Computed values

r2SCAN+rVV10 gives V<sub>3</sub>InO<sub>9</sub> (110) in #12 a surface energy per unit area of 0.83 J/m2. HSE06 gives quaternary Heusler AlCoMnV a calculated E<sub>g</sub> (direct) of 1.45 eV.